At the DD-PBE0 on HSE06 geometries level, vanadium on the Si site neighboring Cl on the C site in 4H-carborundum (P6$_{3}$mc, hexagonal) (4H polytype, charge +1, spin 3/2, on the quasi-cubic site of C and the quasi-cubic site of Si, about Cs symmetry, nucleus: Si with 3 C at 1.83 to 1.84 Å, 1 Cl at 2.55 Å and 2 Si at 2.61 to 2.63 Å, 4.05 Å from the atom with the most spin) (remark: the isotropic part lacks core polarization) shows an isotropic hyperfine constant a(²⁹Si) of -37.8 MHz and an anisotropic HF interaction constant b for ²⁹Si (defined by A∥ = a + 2b) of -16.6 MHz. According to r²SCAN on HSE06 geometries, the S$_\text{Si}$–As$_\text{Si}$ complex in elemental silicon (charge 0, spin 1/2, about Cs symmetry, nucleus: Si with 4 Si at 2.36 to 2.37 Å, 5.87 Å from the atom with the most spin, mean of 2 alike) (remark: the cell is far too small for this state; the isotropic part lacks core polarization) has an isotropic hyperfine constant a(²⁹Si) of -20.3 MHz and an anisotropic HF interaction constant b for ²⁹Si (defined by A∥ = a + 2b) of -0.60 MHz.